Computed values

transition-state theory on optB88-vdW//r²SCAN+rVV10 (no better than guessing on published processes) predicts that the initial uptake of (tert-butylimido)tris(dimethylamido)tantalum with no inhibitor on adsorbate-free Cu(111) against model SiOCH (methylated a-SiO2, 2.8 Si-bound CH3 and 1.4 OH per square nanometre) (partial pressure of the precursor: 10 Pa) (remark: r2SCAN+rVV10 missed its lab check on sticking probabilities; first steps on ideal surfaces, not a film's selectivity; one patch of a glass that a learned potential made; the limits are for a further step that takes 1 s or no time; the slab may have a lower form; this approach missed its lab check on selectivity; uptake on Cu(111) may be too high; uptake on SiOCH may be too high) has a lower bound on the uptake rate on Cu(111) relative to that on SiOCH at 250 °C, as log10 of -2.2, a lower bound on the uptake rate on Cu(111) relative to that on SiOCH at 350 °C, as log10 of -3.2, an upper bound on log10 of the uptake-rate ratio, Cu(111) to SiOCH, at 250 °C of -0.7 and an upper bound on log10 of the uptake-rate ratio, Cu(111) to SiOCH, at 350 °C of -2.0.